rVV10 gives TlCrO2Cl2 (Pmm2) (spins alternating (001) planes) a cell volume per atom of 18.6 Å3/atom.

EAM (force field) gives Mg2Co3Ti2 (R3m) (remark: doubtful: it relaxed to a cell whose proportions differ from the given one's by over 8%) a cell volume per atom of 16.0 Å3/atom.